Simulation summary

Ti2Al3 (space group P4/m); anisotropic Eliashberg theory in r²SCAN; superconducting temperature by anisotropic Eliashberg theory in r2SCAN, with any correction for spin-orbit coupling 0.0 K